Calculated properties

We ran DFT (LDA) on Au2CuSn [Fm-3m] and found that its heat of formation is 0.00 eV atom⁻¹.
We ran PET-OMAD-S+D3(BJ) (machine-learned potential) on Br4GaHg [P-1] and found that its heat of formation is -0.90 eV atom⁻¹.
When Pd5Sn [C2/m] is calculated with DFT (LDA) (remark: doubtful: it includes the strain energy of another functional's geometry), the heat of formation is -0.34 eV atom⁻¹.
When Co2MgSi [Fm-3m] is calculated with RPA@PBEsol (remark: doubtful: it includes the strain energy of another functional's geometry), the heat of formation is -0.19 eV atom⁻¹.
We ran OFR2 on Au3Mo [Pmmn] (remark: doubtful: it includes the strain energy of another functional's geometry) and found that its heat of formation is 0.32 eV atom⁻¹.
When LaNaO6Sn2 [P4/mmm] is calculated with DFT-r2SCAN, the heat of formation is -2.36 eV atom⁻¹.
We ran DFT-HSE06 on C4NbSiTa2 [P3m1] and found that its heat of formation is -0.03 eV atom⁻¹.
We ran PET-OMat-S (machine-learned potential) on MoPt3Co2 [P-6m2] and found that its heat of formation is -0.06 eV atom⁻¹.
When As2CdS4 [R-3m] is calculated with r2SCAN+D3(BJ), the heat of formation is -0.29 eV atom⁻¹.
We ran DFT-HSE06 on CoMo7 [Im-3m] and found that its heat of formation is 0.06 eV atom⁻¹.
When TiMoN2 [P4/mmm] is calculated with MACE-MPA-0 (machine-learned potential), the heat of formation is -0.98 eV atom⁻¹.
When Cu3Li [Pm-3m] is calculated with DFT-r2SCAN, the heat of formation is 0.00 eV atom⁻¹.
We ran rVV10 on C12H12N2Po2 [P-1] and found that its heat of formation is -0.01 eV atom⁻¹.
We ran MACE-MPA-0 (machine-learned potential) on Mg2O5Sc2 [P63/mmc] and found that its heat of formation is -3.20 eV atom⁻¹.
When CN4NbV4 [R3m] is calculated with DFT-r2SCAN, the heat of formation is -1.05 eV atom⁻¹.
When CdK4Sn2Zn [Cm] is calculated with PET-OMAD-S (machine-learned potential), the heat of formation is -0.19 eV atom⁻¹.